Within ωB97X-D3(BJ), an intermediate of the gas-phase ligand exchange TaI5 + TiCl4 → TaClI4 + TiCl3I (singlet, with both the old and the new bonds) is found to have a Ti-I distance (bond that the reaction forms) of 2.83 Å and a Ti-I Mayer bond order (bond that the reaction forms) of 0.58.